crystal	space group	case	functional	result
hafnium silicon telluride	P4/nmm, #129	-	r²SCAN+rVV10, harmonic	lowest optical phonon at Γ (negative if imaginary) by r2SCAN 65 cm⁻¹; highest phonon at Γ without the LO shift by r2SCAN 329 cm⁻¹; lowest phonon among the waves that double the cell (negative if imaginary) by r2SCAN 21 cm⁻¹; most imaginary phonon (negative, or 0 if there is none) by r2SCAN 0 cm⁻¹; top of the phonon spectrum by r2SCAN 340 cm⁻¹; mean phonon frequency by r2SCAN 180 cm⁻¹
Ni2BeSi	Fm-3m	element: Ni	r²SCAN, harmonic	lowest optical phonon at Γ (negative if imaginary) by r2SCAN 204 cm⁻¹; highest phonon at Γ without the LO shift by r2SCAN 411 cm⁻¹; lowest phonon among the waves that double the cell (negative if imaginary) by r2SCAN 109 cm⁻¹; most imaginary phonon (negative, or 0 if there is none) by r2SCAN 0 cm⁻¹; top of the phonon spectrum by r2SCAN 433 cm⁻¹; mean phonon frequency by r2SCAN 275 cm⁻¹
ZnBe2Br6 (zinc beryllium bromide)	Pmm2, #25	-	r²SCAN+rVV10, harmonic	lowest optical phonon at Γ (negative if imaginary) by r2SCAN 35 cm⁻¹; highest phonon at Γ without the LO shift by r2SCAN 559 cm⁻¹; lowest phonon among the waves that double the cell (negative if imaginary) by r2SCAN 16 cm⁻¹; most imaginary phonon (negative, or 0 if there is none) by r2SCAN 0 cm⁻¹; top of the phonon spectrum by r2SCAN 585 cm⁻¹; mean phonon frequency by r2SCAN 195 cm⁻¹
TaLa2ON3	I4mm, #107	-	r²SCAN, harmonic	lowest optical phonon at Γ (negative if imaginary) by r2SCAN 65 cm⁻¹; highest phonon at Γ without the LO shift by r2SCAN 695 cm⁻¹; lowest phonon among the waves that double the cell (negative if imaginary) by r2SCAN -112 cm⁻¹; most imaginary phonon (negative, or 0 if there is none) by r2SCAN -112 cm⁻¹; top of the phonon spectrum by r2SCAN 949 cm⁻¹
NaLi3S2O8	P-3, #147	-	r²SCAN, harmonic	lowest optical phonon at Γ (negative if imaginary) by r2SCAN 66 cm⁻¹; highest phonon at Γ without the LO shift by r2SCAN 1204 cm⁻¹; lowest phonon among the waves that double the cell (negative if imaginary) by r2SCAN 39 cm⁻¹; most imaginary phonon (negative, or 0 if there is none) by r2SCAN 0 cm⁻¹; top of the phonon spectrum by r2SCAN 1270 cm⁻¹; mean phonon frequency by r2SCAN 473 cm⁻¹
SrLiH2F	P4/mmm, #123	-	r²SCAN, harmonic	lowest optical phonon at Γ (negative if imaginary) by r2SCAN 160 cm⁻¹; highest phonon at Γ without the LO shift by r2SCAN 1161 cm⁻¹; lowest phonon among the waves that double the cell (negative if imaginary) by r2SCAN -53 cm⁻¹; top of the phonon spectrum by r2SCAN 1273 cm⁻¹
Li-Ba compound Li6Ba	P4/mmm, #123	element: Ba	r²SCAN, harmonic	lowest optical phonon at Γ (negative if imaginary) by r2SCAN 26 cm⁻¹; highest phonon at Γ without the LO shift by r2SCAN 356 cm⁻¹; lowest phonon among the waves that double the cell (negative if imaginary) by r2SCAN -90 cm⁻¹; most imaginary phonon (negative, or 0 if there is none) by r2SCAN -90 cm⁻¹; top of the phonon spectrum by r2SCAN 356 cm⁻¹
LiPdH	P4/mmm	element: H	r²SCAN, harmonic	lowest optical phonon at Γ (negative if imaginary) by r2SCAN 304 cm⁻¹; highest phonon at Γ without the LO shift by r2SCAN 1503 cm⁻¹; lowest phonon among the waves that double the cell (negative if imaginary) by r2SCAN 79 cm⁻¹; most imaginary phonon (negative, or 0 if there is none) by r2SCAN 0 cm⁻¹; top of the phonon spectrum by r2SCAN 1653 cm⁻¹; mean phonon frequency by r2SCAN 478 cm⁻¹
CaPd3H (calcium palladium hydride)	Pm-3m, #221	element: H	r²SCAN, harmonic	lowest optical phonon at Γ (negative if imaginary) by r2SCAN -254 cm⁻¹; highest phonon at Γ without the LO shift by r2SCAN 221 cm⁻¹; lowest phonon among the waves that double the cell (negative if imaginary) by r2SCAN -254 cm⁻¹; top of the phonon spectrum by r2SCAN 240 cm⁻¹
Mg2ZnF6	P321	-	r²SCAN, harmonic	lowest optical phonon at Γ (negative if imaginary) by r2SCAN 103 cm⁻¹; highest phonon at Γ without the LO shift by r2SCAN 540 cm⁻¹; lowest phonon among the waves that double the cell (negative if imaginary) by r2SCAN 75 cm⁻¹; most imaginary phonon (negative, or 0 if there is none) by r2SCAN 0 cm⁻¹; top of the phonon spectrum by r2SCAN 580 cm⁻¹; mean phonon frequency by r2SCAN 302 cm⁻¹
InBi4F (indium bismuth fluoride)	P-3m1, #164	-	r²SCAN+rVV10, harmonic	lowest optical phonon at Γ (negative if imaginary) by r2SCAN 13 cm⁻¹; highest phonon at Γ without the LO shift by r2SCAN 281 cm⁻¹; lowest phonon among the waves that double the cell (negative if imaginary) by r2SCAN -76 cm⁻¹; frequency of the most imaginary phonon by r2SCAN with dispersion forces (negative, or 0 if there is none) -76 cm⁻¹; top of the phonon spectrum by r2SCAN 288 cm⁻¹
AuThN (gold thorium nitride)	P4/nmm, #129	-	r²SCAN, harmonic	lowest optical phonon at Γ (negative if imaginary) by r2SCAN 46 cm⁻¹; highest phonon at Γ without the LO shift by r2SCAN 522 cm⁻¹; lowest phonon among the waves that double the cell (negative if imaginary) by r2SCAN 26 cm⁻¹; most imaginary phonon (negative, or 0 if there is none) by r2SCAN 0 cm⁻¹; top of the phonon spectrum by r2SCAN 641 cm⁻¹; mean phonon frequency by r2SCAN 213 cm⁻¹
Zr2Te3Br	P3m1, #156	-	r²SCAN+rVV10, harmonic	lowest optical phonon at Γ (negative if imaginary) by r2SCAN 24 cm⁻¹; highest phonon at Γ without the LO shift by r2SCAN 244 cm⁻¹; lowest phonon among the waves that double the cell (negative if imaginary) by r2SCAN 15 cm⁻¹; frequency of the most imaginary phonon by r2SCAN (negative, or 0 if there is none) 0 cm⁻¹; top of the phonon spectrum by r2SCAN 244 cm⁻¹; mean phonon frequency by r2SCAN 120 cm⁻¹
W2Te3O15	R-3c, #167	element: Te	r²SCAN, harmonic	lowest optical phonon at Γ (negative if imaginary) by r2SCAN 70 cm⁻¹; highest phonon at Γ without the LO shift by r2SCAN 1028 cm⁻¹; top of the phonon spectrum by r2SCAN 1028 cm⁻¹; mean phonon frequency by r2SCAN 407 cm⁻¹; ratio of the lowest phonon gap's upper edge to its lower (1 if there is no gap) by r2SCAN 1.15; zero-point energy by r2SCAN 75.7 meV per atom
Ra2CaCl6	P-62m	-	r²SCAN+rVV10, harmonic	lowest optical phonon at Γ (negative if imaginary) by r2SCAN 56 cm⁻¹; highest phonon at Γ without the LO shift by r2SCAN 236 cm⁻¹; lowest phonon among the waves that double the cell (negative if imaginary) by r2SCAN 16 cm⁻¹; most imaginary phonon (negative, or 0 if there is none) by r2SCAN 0 cm⁻¹; top of the phonon spectrum by r2SCAN 239 cm⁻¹; mean phonon frequency by r2SCAN 129 cm⁻¹
MgBe2N2 (magnesium beryllium nitride)	P-3m1, #164	-	r²SCAN, harmonic	lowest optical phonon at Γ (negative if imaginary) by r2SCAN 329 cm⁻¹; highest phonon at Γ without the LO shift by r2SCAN 812 cm⁻¹; lowest phonon among the waves that double the cell (negative if imaginary) by r2SCAN 216 cm⁻¹; most imaginary phonon (negative, or 0 if there is none) by r2SCAN 0 cm⁻¹; top of the phonon spectrum by r2SCAN 980 cm⁻¹; mean phonon frequency by r2SCAN 562 cm⁻¹
Na2Li7As3 (sodium lithium arsenide)	P4/mmm, #123	-	r²SCAN, harmonic	lowest optical phonon at Γ (negative if imaginary) by r2SCAN -18 cm⁻¹; highest phonon at Γ without the LO shift by r2SCAN 433 cm⁻¹; lowest phonon among the waves that double the cell (negative if imaginary) by r2SCAN 7 cm⁻¹; top of the phonon spectrum by r2SCAN 445 cm⁻¹
barium lutetium tantalate	Fm-3m, #225	-	r²SCAN, harmonic	lowest optical phonon at Γ (negative if imaginary) by r2SCAN -7 cm⁻¹; highest phonon at Γ without the LO shift by r2SCAN 825 cm⁻¹; lowest phonon among the waves that double the cell (negative if imaginary) by r2SCAN 78 cm⁻¹; top of the phonon spectrum by r2SCAN 825 cm⁻¹; frequency of the octahedra's tilt (negative if imaginary) by r2SCAN -7 cm⁻¹
BaAlGe (barium aluminum germanide)	P63/mmc, #194	-	r²SCAN+rVV10, harmonic	lowest optical phonon at Γ (negative if imaginary) by r2SCAN 52 cm⁻¹; highest phonon at Γ without the LO shift by r2SCAN 351 cm⁻¹; lowest phonon among the waves that double the cell (negative if imaginary) by r2SCAN 44 cm⁻¹; most imaginary phonon (negative, or 0 if there is none) by r2SCAN 0 cm⁻¹; top of the phonon spectrum by r2SCAN 351 cm⁻¹; mean phonon frequency by r2SCAN 151 cm⁻¹
ScAlSe3 (scandium aluminum selenide)	C2/m, #12	-	r²SCAN+rVV10, harmonic	lowest optical phonon at Γ (negative if imaginary) by r2SCAN 40 cm⁻¹; highest phonon at Γ without the LO shift by r2SCAN 412 cm⁻¹; lowest phonon among the waves that double the cell (negative if imaginary) by r2SCAN 14 cm⁻¹; most imaginary phonon (negative, or 0 if there is none) by r2SCAN 0 cm⁻¹; top of the phonon spectrum by r2SCAN 447 cm⁻¹; mean phonon frequency by r2SCAN 187 cm⁻¹
TaVO5 (tantalum vanadium oxide)	Cmcm, #63	-	r²SCAN, harmonic	lowest optical phonon at Γ (negative if imaginary) by r2SCAN 22 cm⁻¹; highest phonon at Γ without the LO shift by r2SCAN 1063 cm⁻¹; lowest phonon among the waves that double the cell (negative if imaginary) by r2SCAN -11 cm⁻¹; top of the phonon spectrum by r2SCAN 1071 cm⁻¹
MoNiB2	Pnma	element: Ni	r²SCAN, harmonic	lowest optical phonon at Γ (negative if imaginary) by r2SCAN 132 cm⁻¹; highest phonon at Γ without the LO shift by r2SCAN 797 cm⁻¹; lowest phonon among the waves that double the cell (negative if imaginary) by r2SCAN 75 cm⁻¹; most imaginary phonon (negative, or 0 if there is none) by r2SCAN 0 cm⁻¹; top of the phonon spectrum by r2SCAN 812 cm⁻¹; mean phonon frequency by r2SCAN 403 cm⁻¹
InI2Cl	I4/mmm, #139	-	r²SCAN+rVV10, harmonic	lowest optical phonon at Γ (negative if imaginary) by r2SCAN -76 cm⁻¹; highest phonon at Γ without the LO shift by r2SCAN 256 cm⁻¹; lowest phonon among the waves that double the cell (negative if imaginary) by r2SCAN -78 cm⁻¹; most imaginary phonon (negative, or 0 if there is none) by r2SCAN -78 cm⁻¹; top of the phonon spectrum by r2SCAN 266 cm⁻¹
Th3Ni3Sb4 (thorium nickel antimonide)	I-43d, #220	element: Sb	r²SCAN+rVV10, harmonic	lowest optical phonon at Γ (negative if imaginary) by r2SCAN 79 cm⁻¹; highest phonon at Γ without the LO shift by r2SCAN 200 cm⁻¹; lowest phonon among the waves that double the cell (negative if imaginary) by r2SCAN 57 cm⁻¹; most imaginary phonon (negative, or 0 if there is none) by r2SCAN 0 cm⁻¹; top of the phonon spectrum by r2SCAN 200 cm⁻¹; mean phonon frequency by r2SCAN 131 cm⁻¹